Computed values

tetragonal strontium titanate, missing Ti atom, N↑ − N↓ equivalent to 1 μB at q = -1 and 0 μB at q = -2, higher-lying local minimum at q = -2 / HSE06 (remark: one charge is never the lowest (negative U); depends on the cell's size; may include a distortion of the host itself; such energies were too low in their lab check) / Franck-Condon photoionization energy for electron release from charge -2 2.99 eV / vertical emission energy for recombination of a valence band hole with the defect in charge state -2 0.36 eV / vertical optical transition energy for hole ionization at q = -1 3.30 eV
β-phase Si3N4 (0001) surface with areal densities of 6.0 NH2/nm² and 6.0 NH/nm², band of the antisymmetric N-H stretch of NH2 bonded to Mo (mixed with the antisymmetric N-H stretch of weakly hydrogen-bonded NH2 bonded to Si; one mode per cell) at the reacting site after the step N-MoF5* + NH3 → N-MoF4(NH2)* + HF (earlier: MoF6 binds at N-H and loses F as HF; one surface proton had also moved), cell area 1.5 nm² / rev-vdW-DF2 (remark: the product may have lower forms) / d_avg of the bonds involved in the stretching mode 1.021 angstrom
thermal Rh ALD (Rh(C2H4)2(acac) + HCOOH) on Rh(100), doses: 10 Pa for 2 s then 100 Pa for 10 s, with 5 s purges, acac: acetylacetonate / a mean-field microkinetic model on rev-vdW-DF2 (worse than guessing on published processes) (remark: this model missed its lab check; the model has no sink for the precursor's carbon, so any that stays limits growth; self-limited growth) / net Rh growth per cycle at 400 °C 1.1 atoms/nm²
antipolar orthorhombic (Pbca) ZrO2 with Ce on 6.25% of the cation sites, clamped to the polar phase's (001) plane at +2% biaxial strain, in its own lowest orientation, one quasi-random Zr30Ce2O64 cell / HSE06 on r2SCAN+rVV10 geometries (remark: not checked against measurements) / highest occupied level relative to that of the polar Pca2_1 film, aligned at the anions -0.11 eV / ΔEC relative to the polar Pca21 film (aligned at the anions) 0.06 eV
an O vacancy with added H near the interface of amorphous Al2O3 on amorphous InGaZnO4, 2.0 Å into the amorphous Al2O3 from interface 1 / HSE06 (remark: one site in one model; the defect moves or rebonds away from this site; a lower structure may be missing; the passivant doesn't stay bonded at the defect; includes a wider rearrangement of the stack; its depth differs with its charge; not checked against measurements) / energy gain on capture of a free H atom (positive if bound), Fermi level at the a-InGaZnO4 valence band maximum 5.56 eV / dissociation energy for release of a free H atom, EF at midgap of a-InGaZnO4 4.25 eV / binding energy of H relative to a free H atom (positive if bound), Fermi level at the CBM of amorphous InGaZnO4 2.93 eV
silicon-I, Cr–Ga defect pair (Cr_i–Ga_Si), charge 0, spin 5/2, about C3v symmetry, nucleus: Si with 4 Si at 2.32 to 2.35 Å, 4.82 Å from the atom with the most spin, mean of 3 alike / DD-PBE0 on HSE06 geometries / Voronoi spin population of the atom 0.020 electrons
Ga-Zn-O in the amorphous phase (Ga:Zn at. ratio 2:1), O atom (bonded to 2 Ga and 1 Zn; 2.69 Å from the defect) at interstitial H (charge -1; as H on metal; nearest metals Ga at 1.6 Å, Ga at 2.0 Å, Ga at 2.5 Å, Ga at 3.1 Å and Zn at 3.4 Å) / r²SCAN (remark: not checked against measurements; a learned potential made the glass; usually not the lowest form at this charge; without the cell's charged background, about 0.2 eV higher per unit of positive charge; with the core hole its sign may differ) / initial-state ΔBE(O 1s) vs. the O mean in the defect-free film 0.16 eV / O 1s binding energy shift in the initial-state approximation, relative to the same atom without the defect -0.32 eV
amorphous form of Ga2O3, O atom (neighbours Ga at 1.85 Å (which has 5 O), Ga at 1.89 Å (4 O), Ga at 1.90 Å (5 O); 2.39 Å from the defect) at an O vacancy (charge +2; the missing O was bonded to 4 Ga; nearest metals Ga at 2.0 Å, Ga at 2.1 Å, Ga at 2.5 Å, Ga at 2.7 Å and Ga at 3.1 Å), 1 eV smearing, energy calibration from the experimental ZnO peak position / LAK with a full core hole on r2SCAN geometries (remark: such values missed their lab check; a learned potential made the glass) / O K-edge absorption onset at a cross section of 0.25 Mb 533.20 eV / E_centroid (O K-edge XAS, 528–548 eV) 538.93 eV / E_peak (O K-edge XAS, peak 1 of 3) 534.8 eV / energy of the 2nd of 3 peaks in the O K-edge XANES 537.8 eV / position of the 3rd of 3 oxygen K-edge X-ray absorption peaks 546.1 eV
amorphous Si-O-C network in which 9% of the atoms are C and none are H (model stoichiometry Si42C10O64), reaction Si-C + HCl → Si-Cl + H-C of one molecule with one Si-C bond, for cleavage of one typical Si–C bond of length 1.89 Å, Si center bound to 3 O and 1 C, departing C bound to 4 Si, angles at C of 107°, 114° and 117° to the bond / PBE0-D3(BJ) on r2SCAN+rVV10 geometries (remark: the same calculation in r2SCAN+rVV10 missed its lab check on reaction energies; the glass is a bond-switching model) / energy of reaction from the separated gas molecule and glass, negative when energetically favored 1.79 eV
the aqueous equilibrium [Hf(OH)4(H2O)2] + C6H6O ⇌ [Hf(C6H5O)(OH)3(H2O)2] + H2O, ligand, in any protonation state: phenolate / PBE0-D3(BJ)/SMD//B3LYP-D4 with 12 explicit outer waters (remark: not checked against measurements, and ωB97M-V/SMD's mean absolute error on binding constants is 2.5 log units) / log K at 25 °C 2.0
copper (space group Fm-3m, no. 225), random substitution of copper by iodine, 2.9 defects per 100 lattice sites / r2SCAN on PBEsol geometries / Fermi-level DOS per atom 0.28 states/(eV atom)
bixbyite indium oxide, substitutional Ag impurity at the In site, In site surrounded by 6 O atoms averaging 2.19 Å away, m_tot(q = 0) = 0 μB, m_tot(q = -1) = 1 μB / HISS (remark: the host also self-traps holes; such values missed their lab check) / PL FWHM (0 K, hole capture, initial charge -1) 0.50 eV
a-InGaZnO4 obtained at a quenching rate of 270 K ps⁻¹, O atom (bonded to 3 In and 1 Zn; 2.78 Å from the defect) at interstitial H (charge -1; as a hydroxyl; nearest metals In at 2.4 Å, In at 2.6 Å, Zn at 2.6 Å, Zn at 2.8 Å and Ga at 2.9 Å) / r²SCAN (remark: such values missed their lab check; a learned potential made the glass; it may ionize in a larger cell; metals trap two of the electrons, and in HSE06 such forms are almost never as stable as charge +1; includes a lasting rearrangement of the glass) / ¹⁷O quadrupolar coupling constant C_Q 3.77 MHz / quadrupolar asymmetry 0.34
free sheet of graphene, one impact of a neutral 50 eV Ar atom, 0 K slab, normal-incidence trajectory whose line lies 0.76 Å and 0.86 Å from two C atoms at the top / r2SCAN molecular dynamics (remark: one trajectory, not a mean) / distance of closest approach between the projectile and any C atom 1.42 angstrom / maximum recoil energy Er,max of C slab atoms 7.56 eV
HF2⁻-mediated aqueous cleavage, with NH4⁺, of the Si-Si bond of Si(OH)F-Si on a cage edge, in a ten-atom silicon cluster model capped with H mimicking a (100) face, 3 more waters included explicitly, 1 mol dm⁻³ etchant with its components already associated, proceeds associatively / ωB97M-V/SMD//B3LYP-D4 (remark: this method missed its lab check) / relative electronic energy of the pre-reactive complex (separated reactants set to zero) -40.4 kJ/mol / relative electronic energy of TS1 (Si–F formation and 2 H transfers, separated reactants taken as zero) -32.3 kJ/mol / ΔE_elec of the first intermediate (adduct) vs. separated reactants -56.8 kJ/mol / TS2 electronic energy referenced to the free reactants (Si-Si bond-breaking step) -19.7 kJ/mol / Eel(INT2, bond cleaved, new group on the center) − Eel(separated reactants) -25.2 kJ/mol / E(TS3) − E(separated reactants) for the step with 2 H transfers -15.4 kJ/mol
ZrO2:Se in the polar Pca21 orthorhombic phase, 3.12% anion-site substitution, cell and ions relaxed to zero stress, Zr32O62Se2 cell, single-domain state, 1 along the long axis, 3 along P measured from the fluorite phase / PBEsol (remark: not checked against measurements) / piezoelectric charge coefficient (d33) -3.5 pm/V / piezoelectric charge coefficient (d31) 1.1 pm/V / piezoelectric charge coefficient (d32) -7.3 pm/V / piezoelectric charge coefficient (d15) -3.1 pm/V / piezoelectric charge coefficient (d24) 13.9 pm/V / thin-film piezoelectric coefficient d33,f along c, substrate-clamped -5.80 pm/V